Simulation summary

Q: What does rMGGAC give for orthorhombic ZnGa2SnN4 (space group Pmm2) (remark: doubtful)?
A: The directional harmonic mean hole mass ⟨1/m_h*⟩⁻¹ is 0.839 m0.

Q: What does DFT (PBEsol) give for Sn3PtO8 (space group Immm)?
A: The directional harmonic mean hole mass ⟨1/m_h*⟩⁻¹ is 1.992 m0, the shear modulus (VRH average) is 84.18 GPa, the VRH-averaged elastic modulus E is 222.3 GPa, the highest Γ-point phonon frequency of the simulation cell is 752.6 cm-1, the energy of mixing ΔE_mix (reference states: PtO2 and SnO2, both in space group Pnnm) is 19.61 meV/atom and the Poisson's ratio (Voigt–Reuss–Hill average) is 0.321.

Task: estimate the r2SCAN meta-GGA result for monoclinic ordered CaZnSe0.5S1.5 (space group C2).
Answer: directional harmonic mean hole mass ⟨1/m_h*⟩⁻¹ 0.745 m0

Q: What does DFT-LDA give for half-Heusler ZrNiGe (space group F-43m)?
A: The directional harmonic mean hole mass ⟨1/m_h*⟩⁻¹ is 0.606 m0.

Q: What does DFT-LDA give for monoclinic GaSBr (space group C2/m) (remark: doubtful)?
A: The directional harmonic mean hole mass ⟨1/m_h*⟩⁻¹ is 0.885 m0.

Task: estimate the DFT (PBEsol) result for rhombohedral Sc4In3N7 (space group R3m).
Answer: directional harmonic mean hole mass ⟨1/m_h*⟩⁻¹ 0.411 m0, shear modulus (VRH average) 123.0 GPa, VRH-averaged elastic modulus E 306.0 GPa, C11 391.3 GPa and C12 112.0 GPa

Task: estimate the DFT (PBEsol) result for rhombohedral ordered Mg0.25Cd0.75S0.5Se0.5 (space group R3m).
Answer: directional harmonic mean hole mass ⟨1/m_h*⟩⁻¹ 0.321 m0, shear modulus (VRH average) 16.34 GPa, VRH-averaged elastic modulus E 44.60 GPa, C11 82.68 GPa and C12 44.27 GPa

Task: estimate the DFT-LDA result for tetragonal HfZrN2O (space group I4mm) (remark: doubtful).
Answer: directional harmonic mean hole mass ⟨1/m_h*⟩⁻¹ 0.566 m0